Computed values

Calculations on Ag2Cu (P4/nmm, #129) with r2SCAN yield a unit-cell parameter a of 2.891 angstrom, a unit-cell parameter c of 11.02 angstrom, a calculated density of 10.07 g/cm3, a mean nearest-neighbour (NN) spacing of 2.675 angstrom and a shortest interatomic distance d_min of 2.450 angstrom.